Simulation summary

Within rev-vdW-DF2, a neutral B vacancy (site 1 of 2) in BN [P-6m2] (36-atom cell, B-rich) is found to have a defect formation energy of 9.97 eV.

The (010) surface of InGa5P6 [Cm] (11.7 Å film) was studied in r2SCAN meta-GGA, where its ionisation energy equals 5.58 eV.

Within PBE+D3(BJ), BiSbSeTe2 [C2/m] is found to have a unit-cell edge length a of 19.85 Å, a lattice constant b of 4.243 Å, a cell parameter along the c axis of 7.359 Å, a crystallographic density Dx of 7.180 g cm⁻³, a nearest-neighbor distance averaged over all atoms of 2.994 Å and a β (conventional cell) of 97.08 degrees.

The (112̄0) surface plane of h-O₃W [P6/mmm, no. 191] (t_film = 8.7 Å) was studied in GGA-PBE, where its surface energy per unit area equals 1.27 J m⁻².

Within r2SCAN+rVV10, a N dopant on an O site (NO) (site 3 of 3) in GeO₈Sn₃ [Immm, no. 71] (1-in-16 replacement) (remark: doubtful: it includes the strain energy of another functional's geometry) is found to have a substitution energy E_sub of 4.42 eV.

Within GGA-PBE, a neutral vacancy on the Li sublattice (VLi) (site 3 of 5) in Cl₂Li₅P [P2/m, no. 10] (32 atoms/cell) (remark: doubtful) is found to have a total spin moment per cell of 0.253 μB and a largest on-site spin moment of 0.022 μB.

A Ga dopant on a Ge site (GaGe) in GeN₄Si₂ [P2₁/m, no. 11] (1-in-4 replacement) was studied in GGA-PBEsol, where its unit-cell edge length a equals 7.751 Å, its lattice constant b equals 2.966 Å, its cell parameter along the c axis equals 7.824 Å, its average distance from the dopant site to its 4 nearest neighbors equals 1.877 Å and its relative variation of the volume per atom equals 0.848 %.

Within GGA-PBEsol, the (100) surface plane of intermetallic Nb₃V [Pmma, no. 51] (t_film = 4.8 Å) is found to have a D(E) averaged from about 0.2 eV below to about 0.2 eV above EF of 0.931 states/eV per atom.